{"formula": "zircon-type ScVO4", "sg": "I41/amd", "xc": "AM05", "mean electronic relative permittivity": 5.072, "long-wavelength refractive index (mean over directions)": 2.252, "birefringence (extraordinary less ordinary index)": 0.207}
{"formula": "BeHg₃S₄", "sg": "I4̄2m", "xc": "r2SCAN+D3(BJ)-ATM", "remark": "doubtful", "mean electronic relative permittivity": 7.890, "long-wavelength refractive index (mean over directions)": 2.809}
{"formula": "BeTe₄Zn₃", "sg": "I4̄2m", "xc": "GGA-PBEsol", "mean electronic relative permittivity": 8.630, "long-wavelength refractive index (mean over directions)": 2.938, "birefringence (extraordinary less ordinary index)": -0.014}
{"formula": "AsI₅Rb₂", "sg": "I4mm", "xc": "PBEsol+D3(BJ)", "mean electronic relative permittivity": 4.288, "long-wavelength refractive index (mean over directions)": 2.071, "birefringence (extraordinary less ordinary index)": -0.277}
{"formula": "Ba₄S₇SeSn₂", "sg": "P1", "xc": "r2SCAN+D3(BJ)-ATM", "mean electronic relative permittivity": 4.610, "long-wavelength refractive index (mean over directions)": 2.147}
{"formula": "AgF₆KRbRh", "sg": "F4̄3m", "xc": "r²SCAN", "mean electronic relative permittivity": 3.151, "long-wavelength refractive index (mean over directions)": 1.775, "birefringence (extraordinary less ordinary index)": 0.000}
{"formula": "Cd2BeZnS3Se", "sg": "Pm", "xc": "r²SCAN", "mean electronic relative permittivity": 5.627, "long-wavelength refractive index (mean over directions)": 2.372}
{"formula": "GeO₈Ti₃", "sg": "P4̄m2", "xc": "r²SCAN", "mean electronic relative permittivity": 2.751, "long-wavelength refractive index (mean over directions)": 1.659, "birefringence (extraordinary less ordinary index)": -0.006}
{"formula": "HfLa₂O₇Zr", "sg": "Cm", "xc": "r2SCAN+D3(BJ)-ATM", "mean electronic relative permittivity": 3.556, "long-wavelength refractive index (mean over directions)": 1.886}
{"formula": "CdCN2", "sg": "R-3m", "xc": "AK13", "mean electronic relative permittivity": 3.887, "long-wavelength refractive index (mean over directions)": 1.972, "birefringence (extraordinary less ordinary index)": 0.673}
{"formula": "Na2AgAsSe4", "sg": "I-4", "xc": "r²SCAN", "remark": "doubtful", "mean electronic relative permittivity": 6.336, "long-wavelength refractive index (mean over directions)": 2.517}
{"formula": "Bi₂Ge₂S₅", "sg": "P3̄m1", "xc": "HLE16", "mean electronic relative permittivity": 12.56, "long-wavelength refractive index (mean over directions)": 3.544}
{"formula": "SbNO", "sg": "P32", "xc": "GGA-PBEsol", "remark": "doubtful", "mean electronic relative permittivity": 5.403, "long-wavelength refractive index (mean over directions)": 2.324}
{"formula": "IO₆SrTl", "sg": "P312", "xc": "AK13", "mean electronic relative permittivity": 3.326, "long-wavelength refractive index (mean over directions)": 1.824}
{"formula": "CsRbThPbS4", "sg": "P2/m", "xc": "GGA-PBEsol", "mean electronic relative permittivity": 5.670, "long-wavelength refractive index (mean over directions)": 2.381}
{"formula": "wurtzite gallium monophosphide", "case": "-0.75% equibiaxial strain in (101̄0)", "observed": "unstrained GaP (F-43m): electronic permittivity = 9.036 (300 K), refractive index = 3.2 (298 K)", "xc": "GGA-PBEsol", "remark": "doubtful", "mean electronic relative permittivity": 10.34, "long-wavelength refractive index (mean over directions)": 3.215}
{"formula": "AuBr₄InRb₂", "sg": "P2/m", "xc": "r²SCAN", "mean electronic relative permittivity": 3.208, "long-wavelength refractive index (mean over directions)": 1.791}
{"formula": "N₂SeSr₄", "sg": "Cmcm", "xc": "GGA-PBEsol", "remark": "doubtful", "mean electronic relative permittivity": 7.475, "long-wavelength refractive index (mean over directions)": 2.734}
{"formula": "As₂Mg₂PSbSi₂", "sg": "C2", "case": "-3% equibiaxial strain in (001)", "xc": "r²SCAN", "remark": "doubtful", "mean electronic relative permittivity": 9.324, "long-wavelength refractive index (mean over directions)": 3.054}
{"formula": "MgH4O2Cl2", "sg": "C2/m", "xc": "LDA", "mean electronic relative permittivity": 2.621, "long-wavelength refractive index (mean over directions)": 1.619}
{"formula": "Ag2AlGaSe2Te2", "sg": "C2", "xc": "GGA-PBEsol", "remark": "doubtful", "mean electronic relative permittivity": 9.798, "long-wavelength refractive index (mean over directions)": 3.130}
{"formula": "K2Ba2AsP", "sg": "P-4m2", "xc": "r²SCAN", "mean electronic relative permittivity": 5.495, "long-wavelength refractive index (mean over directions)": 2.344}
{"formula": "strontium tin oxide", "sg": "R3̄", "xc": "r2SCAN+D3(BJ)-ATM", "mean electronic relative permittivity": 3.547, "long-wavelength refractive index (mean over directions)": 1.883, "birefringence (extraordinary less ordinary index)": -0.081}
{"formula": "BrHOSr", "sg": "P3m1", "xc": "GGA-PBEsol", "mean electronic relative permittivity": 3.266, "long-wavelength refractive index (mean over directions)": 1.807, "birefringence (extraordinary less ordinary index)": -0.054}